Compound	Space group	System	Method	Remark	Result	expt.
SnGe2SeTe2	Cm	Au replacing Ge (site 1 of 2), 1/8 substitution	DFT-LDA	doubtful: it includes the strain energy of another functional's geometry	energy of substitution 1.15 eV	-
CoTi	Pm-3m	(110) surface, 16.6 Å film	RPBE	-	calculated Eg 0.00 eV	bulk CoTi (Pm-3m): band gap = 0 eV (a metal, no gap)
3R-NbS2	-	sheet, 4-layer stack	PBE+D3(BJ)	-	electron work function 6.13 eV	-
β-Si3N4	P63/m	(0001) surface, 4.3 Å film	RPBE+D3	doubtful: it includes the strain energy of another functional's geometry	surface formation energy 2.99 J/m2	Si3N4 (phase not stated): mean surface energy = 1.8 J/m² (clean powder surface)
Y7ScIn4N12	I4/mmm	-	r²SCAN+rVV10	-	calculated Eg 0.56 eV	-
PtAl	P4/mmm	(110) surface plane, thickness t = 18.1 Å	DFT-LDA	doubtful: it includes the strain energy of another functional's geometry	surface formation energy 1.26 J/m2	-
ordered RuP0.5Sb0.5	Pmn21	-	GGA-PBE	-	lattice parameter along the a axis 3.141 Å; b-axis lattice constant 6.466 Å; cell length c 6.268 Å	-
CrSBr	-	sheet	HSE	-	calculated Eg 2.01 eV	-